Calculated properties

crystal	symmetry	case	functional	result
Bi3AsSe3Te3	R3m	-	BEEF-vdW	volume 32.4 Å³/atom
IrWO5	Amm2	-	MACE-MPA-0 (machine-learned potential)	lowest optical phonon at the zone centre (negative if imaginary) 68.15 cm⁻¹
K2GeBr4	C2/m	biaxially strained by +0.5% in the (001) plane	r²SCAN	energy relative to the unstrained cell 0.144 meV/atom; mean in-plane stress, positive in tension 0.145 GPa
ScHfZn4	P4/mmm	-	r²SCAN+SOC	formation energy -0.22 eV/atom